DFT results

Compound  Space group  System  Method  Resistivity times mean free path, ρλ (along c) [10⁻¹⁶ Ω m²]
TiAgCu2 intermetallic  I4/mmm  in the TiRhCu2 lattice  r2SCAN  34.72
strontium lanthanum germanide (SrLaGe4)  I-4m2  -  PBEsol  20.29